First-principles data

crystal & symmetry & system & method & remark & ΔE_f relative to the most stable F site (Co-rich limit set by E_f = 0 for a native defect) [eV] \\
\hline
cubic cobalt disilicide & Fm3̄m, cubic & off-center F on the Si site & RPBE & not checked against measurements & 0.69 \\